Calculated properties

- (101) surface of α-cristobalite SiO2 with 4.9 Q³ silanols/nm², band of the Si-O stretch of OH bonded to Si (mixed with the motion of the slab's own bonds; 4 modes per cell) at the reacting site after the step O-H* + SiMe3Cl → O-SiMe2Cl* + CH4, 1.6 nm² surface cell: r2SCAN+rVV10 (remark: not checked against measurements; the product may have lower forms) infrared intensity (per cell, field normal to the surface) 91 km/mol